TaLaO4 (I41/a), valence-band holes by HSE06 + spin-orbit coupling -> Seebeck coefficient at 600 K (doping 1e+18 per cm³) 828 μV/K, Seebeck coefficient at 600 K (doping 1e+19 per cm³) 630 μV/K, Seebeck coefficient at 600 K (doping 1e+20 per cm³) 432 μV/K, Seebeck coefficient at 600 K (doping 1e+21 per cm³) 233 μV/K
GeNb2O6 (C2/c), conduction-band electrons by HSE06 + spin-orbit coupling -> Seebeck coefficient at 600 K (doping 1e+18 per cm³) -743 μV/K, Seebeck coefficient at 600 K (doping 1e+19 per cm³) -545 μV/K, Seebeck coefficient at 600 K (doping 1e+20 per cm³) -347 μV/K, Seebeck coefficient at 600 K (doping 1e+21 per cm³) -157 μV/K